When β-MoGe2 (I4/mmm, No. 139) is calculated with HSEsol, the N(E) within ~0.4 eV of E_F is 0.106 states/eV per atom.
When TaPt2 (001) (I4/mmm, No. 139) (12.6 Å thick film) is calculated with HSEsol (remark: doubtful: it includes the strain energy of another functional's geometry), the E_surf is 2.80 J/m2.
When a 2D sheet of TaSeTe (P3m1, No. 156) (4-layer slab) is calculated with TM, the N(E) within ~0.2 eV of E_F is 0.645 states/eV per atom.
We ran DFT-PBEsol on hcp Cu (biaxially strained by +1.5% in the (0001) plane) and found that its a is 2.562 Å and its lattice parameter c is 4.098 Å.